* Au6CuAl2 (Fmmm), (001) surface, 18.6 Å film: r2SCAN meta-GGA E$_{surf}$ 1.06 J/m²
* Mg$_{2}$Ni$_{3}$In (P6$_{3}$/mmc, #194): r²SCAN+rVV10 calculated electronic band gap 0.00 eV